Within r²SCAN, Ag2 Ga5 (space group R$\bar{3}$m, No. 166) is found to have a states at the Fermi level of 0.34 per eV per atom.
Within r²SCAN, Cr1 O6 Pd3 (space group Cmmm, No. 65) is found to have a states at the Fermi level of 0.076 per eV per atom.
Within r²SCAN, Cu2 Mg1 Zn9 (space group P6/mmm, No. 191) is found to have a states at the Fermi level of 0.23 per eV per atom.
Within r²SCAN, CaMg2In4 (space group I4/mmm) is found to have a states at the Fermi level of 0.42 per eV per atom.
Ga1 O6 Pd3 (space group Cmmm, No. 65) was studied in r²SCAN, where its states at the Fermi level equals 0.32 per eV per atom.
Within r²SCAN, Fe2 Y6 Zn1 (space group Immm, No. 71) is found to have a states at the Fermi level of 0.84 per eV per atom.
Au4 Mg1 Zr1 (space group C2/m, No. 12) was studied in r²SCAN, where its states at the Fermi level equals 0.35 per eV per atom.
La1 Mg1 Pd1 Sn2 (space group I$\bar{4}$m2, No. 119) was studied in r²SCAN, where its states at the Fermi level equals 0.26 per eV per atom.
Ga1 Pt4 Sb1 (space group P4/mmm, No. 123) was studied in r²SCAN, where its states at the Fermi level equals 0.29 per eV per atom.
Within r²SCAN, Y6Ru5Zn (space group Immm) is found to have a states at the Fermi level of 0.49 per eV per atom.
FePd12Ga3 (space group P4/mmm) was studied in r²SCAN, where its states at the Fermi level equals 0.75 per eV per atom.
Within r²SCAN, As2 Pd4 Sn2 Sr3 (space group P$\bar{3}$m1, No. 164) is found to have a states at the Fermi level of 0.26 per eV per atom.
Al1 Ni2 Ti3 (space group Pmc2$_{1}$, No. 26) was studied in r²SCAN, where its states at the Fermi level equals 0.59 per eV per atom.
Sr3TiRuO7 (space group I4mm) was studied in r²SCAN, where its states at the Fermi level equals 0.11 per eV per atom.
Au1 Ca2 N1 Sr1 (space group P4/mmm, No. 123) was studied in r²SCAN, where its states at the Fermi level equals 0.48 per eV per atom.
BaMgCuAs2 (space group I-4m2) was studied in r²SCAN, where its states at the Fermi level equals 0.47 per eV per atom.